Simulation summary

Formula	System	Theory	Remark	Result
amorphous In-Ga-Zn oxide (In:Ga:Zn = 3:1:1)	O atom (bonded to 2 In and 2 Ga; 3.14 Å from the defect) at an O vacancy (charge +2; the missing O was bonded to 1 In, 1 Ga and 1 Zn; nearest metals In at 2.1 Å, Ga at 2.1 Å, Zn at 2.4 Å, In at 3.2 Å and Ga at 3.3 Å)	LAK on r2SCAN geometries	such values missed their lab check; a learned potential made the glass	nuclear quadrupole coupling constant C_Q of ¹⁷O -1.96 MHz
the reaction W(CH3)Br4* + H* → WBr4* + CH4* on W(110)	-	optB88-vdW//rev-vdW-DF2	this method puts whole depositions too far uphill	reaction energy at infinite separation of the adsorbed species -0.15 eV